Simulation summary

Sc-doped monoclinic HfO2 (P21/c) with Sc on 6.25% of cation sites and charge-compensating vacancies on 1.56% of O sites (Hf30Sc2O63 SQS supercell, one configuration, matched to the polar phase's (001) plane at +1% biaxial strain, own lowest-energy orientation) was studied in r2SCAN+rVV10, where its mass density equals 9.729 g/cc and its effective polar vibrational mode frequency equals 338 1/cm.

HfO2:Y (Pca2₁, 6.25% cation-site substitution, 1.56% of O sites vacant for charge balance) ((111) film, in-plane biaxial strain -3%, a single quasi-random Hf30Y2O63 configuration) was studied in r2SCAN+rVV10, where its mass density equals 10.478 g/cc and its effective polar vibrational mode frequency equals 318 1/cm.

Within PBEsol, non-crystalline Ni2Si (melt-quench model) (remark: a learned potential made the glass) is found to have a mass density of 7.35 g/cc and a volume change from the Pnma crystal with as many atoms (uncertain by 0.5 points or more) of 3.5 %.

Within r2SCAN+rVV10, monoclinic (P21/c) ZrO2 with Gd on 6.25% of the cation sites, Ga on 6.25% of the cation sites and compensating vacancies on 3.12% of the O sites (stress-free, one quasi-random Zr28Gd2Ga2O62 cell) is found to have a mass density of 5.900 g/cc and an effective polar vibrational mode frequency of 328 1/cm.

Randomly placed V vacancies in V3Si [Pm-3n] (6.2 per 100 lattice sites, or 8% of the V sites) was studied in PBEsol, where its ρ equals 5.68 g/cc and its relative volume difference from the pristine crystal with the same number of sites (uncertain by 0.5 percentage points or more) equals -2.0 %.

Randomly distributed substitutional B on Si sites in WSi2 (tungsten disilicide) [No. 139] (5.8 defects per 100 lattice sites, i.e. 9% of the Si sublattice) was studied in PBEsol, where its ρ equals 10.1 g/cc and its relative volume difference from the pristine crystal with the same number of sites (uncertain by 0.5 percentage points or more) equals -2.4 %.

Within PBEsol, anti-site disordering in RuSi (ruthenium monosilicide) [No. 221] (LRO parameter 0.75, ordered = 1, random = 0) (remark: the lattice partly rebuilt itself on relaxing; a cell changed shape, which a film might not allow; not fully relaxed) is found to have a ρ of 8.32 g/cc and a relative volume difference from the pristine crystal with the same number of sites (uncertain by 0.5 percentage points or more) of 4.1 %.